Computed values

## CrB-type GeSr, r2SCAN structure, axes c < a < b
r²SCAN + SOC results
(ρ₀λ)_a, constant mean free path: 42.6 ×10⁻¹⁶ Ω m²
product of bulk resistivity and electron mean free path for current along b, with constant mean free path: 93.9 ×10⁻¹⁶ Ω m²
ρλ along the c axis at constant λ: 26.0 ×10⁻¹⁶ Ω m²
resistivity-mean free path product ρλ in the constant-λ approximation (from the orientationally averaged conductivity): 41.3 ×10⁻¹⁶ Ω m²

## AlMgSi (space group Pnma, orthorhombic), r2SCAN structure, axes b < a < c
LAK results
(ρ₀λ)_a, constant mean free path: 42.6 ×10⁻¹⁶ Ω m²
product of bulk resistivity and electron mean free path for current along b, with constant mean free path: 10.1 ×10⁻¹⁶ Ω m²
ρλ along the c axis at constant λ: 13.4 ×10⁻¹⁶ Ω m²
resistivity-mean free path product ρλ in the constant-λ approximation (from the orientationally averaged conductivity): 15.2 ×10⁻¹⁶ Ω m²

## Al2NiSc (space group Cmcm)
TASK results
remark: not checked against measurements
(ρ₀λ)_a, constant mean free path: 11.6 ×10⁻¹⁶ Ω m²
product of bulk resistivity and electron mean free path for current along b, with constant mean free path: 17.0 ×10⁻¹⁶ Ω m²
ρλ along the c axis at constant λ: 24.7 ×10⁻¹⁶ Ω m²
orientation-averaged ρ₀λ figure of merit in the constant-mean-free-path approximation: 16.1 ×10⁻¹⁶ Ω m²

## Ga4NiY (space group Cmcm, orthorhombic), r2SCAN structure, axes a < c < b
r²SCAN + SOC results
(ρ₀λ)_a, constant mean free path: 13.1 ×10⁻¹⁶ Ω m²
product of bulk resistivity and electron mean free path for current along b, with constant mean free path: 25.2 ×10⁻¹⁶ Ω m²
ρλ along the c axis at constant λ: 14.3 ×10⁻¹⁶ Ω m²
resistivity-mean free path product ρλ in the constant-λ approximation (from the orientationally averaged conductivity): 16.1 ×10⁻¹⁶ Ω m²

## B2Ir3Lu (space group P6/mmm, hexagonal)
LAK results
remark: not checked against measurements; the lattice has imaginary phonons at 295 K in one or more functionals
(ρ₀λ)_a, constant mean free path: 24.7 ×10⁻¹⁶ Ω m²
ρλ along the c axis at constant λ: 9.94 ×10⁻¹⁶ Ω m²
orientation-averaged ρ₀λ figure of merit in the constant-mean-free-path approximation: 16.5 ×10⁻¹⁶ Ω m²

## Al3Pt2 (space group P-3m1, trigonal)
DFT (r2SCAN) results
remark: not checked against measurements
(ρ₀λ)_a, constant mean free path: 14.4 ×10⁻¹⁶ Ω m²
ρλ along the c axis at constant λ: 28.5 ×10⁻¹⁶ Ω m²
orientation-averaged ρ₀λ figure of merit in the constant-mean-free-path approximation: 17.2 ×10⁻¹⁶ Ω m²

## AgLi (space group I41/amd, tetragonal), r2SCAN structure
r²SCAN + SOC results
remark: the lattice has imaginary phonons at 295 K in one or more functionals
(ρ₀λ)_a, constant mean free path: 10.8 ×10⁻¹⁶ Ω m²
ρλ along the c axis at constant λ: 11.1 ×10⁻¹⁶ Ω m²
resistivity-mean free path product ρλ in the constant-λ approximation (from the orientationally averaged conductivity): 10.9 ×10⁻¹⁶ Ω m²

## Ge2SrZn2 (space group I4/mmm, tetragonal), r2SCAN structure
DFT (r2SCAN) results
(ρ₀λ)_a, constant mean free path: 27.1 ×10⁻¹⁶ Ω m²
ρλ along the c axis at constant λ: 39.3 ×10⁻¹⁶ Ω m²
resistivity-mean free path product ρλ in the constant-λ approximation (from the orientationally averaged conductivity): 30.3 ×10⁻¹⁶ Ω m²

## Lu5Ir2 (space group C2/c), r2SCAN structure, axes b < c < a
DFT (r2SCAN) results
resistivity-mean free path product ρλ in the constant-λ approximation (from the orientationally averaged conductivity): 31.6 ×10⁻¹⁶ Ω m²

## Hf2Zn (space group I4/mmm, tetragonal), r2SCAN structure
r²SCAN + SOC results
(ρ₀λ)_a, constant mean free path: 10.6 ×10⁻¹⁶ Ω m²
ρλ along the c axis at constant λ: 22.9 ×10⁻¹⁶ Ω m²
resistivity-mean free path product ρλ in the constant-λ approximation (from the orientationally averaged conductivity): 12.9 ×10⁻¹⁶ Ω m²

## NiAs-type CuSn
r²SCAN (VASP) results
remark: not checked against measurements
(ρ₀λ)_a, constant mean free path: 8.88 ×10⁻¹⁶ Ω m²
ρλ along the c axis at constant λ: 10.5 ×10⁻¹⁶ Ω m²
orientation-averaged ρ₀λ figure of merit in the constant-mean-free-path approximation: 9.35 ×10⁻¹⁶ Ω m²

## InLuRh (space group Pnma, orthorhombic), r2SCAN structure, axes b < a < c
r²SCAN + SOC results
(ρ₀λ)_a, constant mean free path: 18.5 ×10⁻¹⁶ Ω m²
product of bulk resistivity and electron mean free path for current along b, with constant mean free path: 11.2 ×10⁻¹⁶ Ω m²
ρλ along the c axis at constant λ: 41.2 ×10⁻¹⁶ Ω m²
resistivity-mean free path product ρλ in the constant-λ approximation (from the orientationally averaged conductivity): 17.9 ×10⁻¹⁶ Ω m²

## Cd3Lu (space group Cmcm, orthorhombic), r2SCAN structure, axes c < a < b
r²SCAN + SOC results
(ρ₀λ)_a, constant mean free path: 22.1 ×10⁻¹⁶ Ω m²
product of bulk resistivity and electron mean free path for current along b, with constant mean free path: 16.9 ×10⁻¹⁶ Ω m²
ρλ along the c axis at constant λ: 11.3 ×10⁻¹⁶ Ω m²
resistivity-mean free path product ρλ in the constant-λ approximation (from the orientationally averaged conductivity): 15.6 ×10⁻¹⁶ Ω m²

## LiPt7 (space group Fm-3m, cubic), r2SCAN structure
DFT-PBEsol results
resistivity–mean free path product, constant-λ approximation: 5.27 ×10⁻¹⁶ Ω m²

## B19 MoRh (space group Pmma, orthorhombic), r2SCAN structure, axes b < a < c
r²SCAN + SOC results
remark: the lattice has imaginary phonons at 295 K in one or more functionals
(ρ₀λ)_a, constant mean free path: 7.08 ×10⁻¹⁶ Ω m²
product of bulk resistivity and electron mean free path for current along b, with constant mean free path: 5.27 ×10⁻¹⁶ Ω m²
ρλ along the c axis at constant λ: 7.50 ×10⁻¹⁶ Ω m²
resistivity-mean free path product ρλ in the constant-λ approximation (from the orientationally averaged conductivity): 6.46 ×10⁻¹⁶ Ω m²

## FePTa (space group Pnma, orthorhombic), r2SCAN structure, axes b < a < c
LAK results
(ρ₀λ)_a, constant mean free path: 50.2 ×10⁻¹⁶ Ω m²
product of bulk resistivity and electron mean free path for current along b, with constant mean free path: 29.8 ×10⁻¹⁶ Ω m²
ρλ along the c axis at constant λ: 38.3 ×10⁻¹⁶ Ω m²
resistivity-mean free path product ρλ in the constant-λ approximation (from the orientationally averaged conductivity): 37.7 ×10⁻¹⁶ Ω m²

## rock-salt SY (space group Fm-3m, cubic)
TASK results
remark: not checked against measurements
resistivity–mean free path product, constant-λ approximation: 10.0 ×10⁻¹⁶ Ω m²

## Zr2TlC (space group P63/mmc), r2SCAN structure
LAK results
(ρ₀λ)_a, constant mean free path: 16.1 ×10⁻¹⁶ Ω m²
ρλ along the c axis at constant λ: 76.1 ×10⁻¹⁶ Ω m²
resistivity-mean free path product ρλ in the constant-λ approximation (from the orientationally averaged conductivity): 21.8 ×10⁻¹⁶ Ω m²

## δ′-NTi2 (space group I41/amd, tetragonal), r2SCAN structure
DFT-PBEsol results
(ρ₀λ)_a, constant mean free path: 16.1 ×10⁻¹⁶ Ω m²
ρλ along the c axis at constant λ: 25.6 ×10⁻¹⁶ Ω m²
resistivity-mean free path product ρλ in the constant-λ approximation (from the orientationally averaged conductivity): 18.4 ×10⁻¹⁶ Ω m²

## La2Ni2Zn (space group Immm), r2SCAN structure, axes a < b < c
r²SCAN + SOC results
(ρ₀λ)_a, constant mean free path: 12.7 ×10⁻¹⁶ Ω m²
product of bulk resistivity and electron mean free path for current along b, with constant mean free path: 15.0 ×10⁻¹⁶ Ω m²
ρλ along the c axis at constant λ: 25.4 ×10⁻¹⁶ Ω m²
resistivity-mean free path product ρλ in the constant-λ approximation (from the orientationally averaged conductivity): 16.2 ×10⁻¹⁶ Ω m²

## AuSn2 (space group Pbca), r2SCAN structure, axes a < b < c
hybrid DFT (HSE06) results
(ρ₀λ)_a, constant mean free path: 23.3 ×10⁻¹⁶ Ω m²
product of bulk resistivity and electron mean free path for current along b, with constant mean free path: 24.3 ×10⁻¹⁶ Ω m²
ρλ along the c axis at constant λ: 35.7 ×10⁻¹⁶ Ω m²
resistivity-mean free path product ρλ in the constant-λ approximation (from the orientationally averaged conductivity): 26.8 ×10⁻¹⁶ Ω m²

## filled skutterudite LaOs4P12 (space group Im-3), r2SCAN structure
DFT-PBEsol results
resistivity–mean free path product, constant-λ approximation: 43.4 ×10⁻¹⁶ Ω m²

## half-Heusler MgPdSb (space group F-43m)
DFT-PBEsol results
remark: not checked against measurements
resistivity–mean free path product, constant-λ approximation: 11.3 ×10⁻¹⁶ Ω m²

## In4PtSr (space group Cmcm, orthorhombic), r2SCAN structure, axes a < c < b
hybrid DFT (HSE06) results
(ρ₀λ)_a, constant mean free path: 13.7 ×10⁻¹⁶ Ω m²
product of bulk resistivity and electron mean free path for current along b, with constant mean free path: 25.1 ×10⁻¹⁶ Ω m²
ρλ along the c axis at constant λ: 18.6 ×10⁻¹⁶ Ω m²
resistivity-mean free path product ρλ in the constant-λ approximation (from the orientationally averaged conductivity): 18.0 ×10⁻¹⁶ Ω m²